Calculated properties

With LDA, we obtain for CsZnAs [P4/nmm] a calculated band gap of 0.00 eV.
Calculations on a (101) film of Co<sub>3</sub>Ni<sub>2</sub>Al<sub>5</sub> (~11 Å slab cut parallel to {510} of the cubic parent structure, with Cu occupying the outermost Al sites) with r²SCAN yield a density of states within about 0.2 eV of the Fermi level of 0.406 states/eV per atom, a spin polarisation near the Fermi level of -6.64 % and a largest spin moment on one atom of 1.748 μB.